crystal  space group  system  theory  excess potential energy over the defect-free crystal at t = 36.54 fs [eV]  excess potential energy over the defect-free crystal at t = 53.52 fs [eV]  excess potential energy over the defect-free crystal at t = 83.16 fs [eV]  excess potential energy over the defect-free crystal at t = 119.83 fs [eV]  excess potential energy over the defect-free crystal at t = 183.13 fs [eV]  excess potential energy over the defect-free crystal at t = 270.79 fs [eV]
AlSb  F-43m  recoiling Al atom, bonded to 4 Sb, 144-atom cell at 0 K, kicked about 3° off [100], 53° from pointing at a bonded neighbour, on a line that passes 2.0 Å from the Sb atom 4.7 Å ahead, one trajectory after a recoil of 14.3 eV  r2SCAN molecular dynamics  4.66  9.51  9.32  9.97  11.72  9.40